{"formula": "Si8C5Ge3", "sg": "Pm", "case": "at 5 GPa", "xc": "r2SCAN", "density of states within about 0.4 eV of the Fermi level [states/eV per atom]": 0.167}
{"formula": "zirconium selenide ZrSe2", "sg": "P-3m1, trigonal", "xc": "MACE-MPA-0+D3(BJ) (machine-learned potential)", "bulk modulus [GPa]": 30}
{"formula": "titanium silicide TiSi", "sg": "Cmmm, orthorhombic", "case": "biaxial ε∥ = +4.5%, (010) plane", "xc": "PBEsol", "volume [Å³ per atom]": 14.3}
{"formula": "sodium lanthanum titanium oxide NaLaTi2O6", "sg": "I-42m, tetragonal", "xc": "SevenNet-0 (machine-learned potential)", "lowest optical phonon at the zone centre (negative if imaginary) [cm⁻¹]": -103.9}
{"formula": "Li-Dy-Fe-Cd compound LiDy4FeCd2", "sg": "R-3m, rhombohedral", "xc": "PBEsol", "density of states within about 0.2 eV of the Fermi level [states/eV per atom]": 4.030, "spin polarisation near the Fermi level [%]": -83.17, "largest spin moment on one atom [μB]": 4.632}
{"formula": "cobalt palladium silicide CoPd3Si4", "sg": "P4mm, tetragonal", "xc": "PBE", "density of states within about 0.2 eV of the Fermi level [states/eV per atom]": 0.241}
{"formula": "tin platinum selenide SnPtSe4", "case": "2D form, in-plane uniaxial ε = +1.2%, ⊥ shortest lattice translation", "xc": "PBE", "electron affinity [eV]": 4.64}
{"formula": "PbNi2O3", "sg": "Cmmm", "xc": "r2SCAN", "magnetic moment [μB per atom]": 0.21}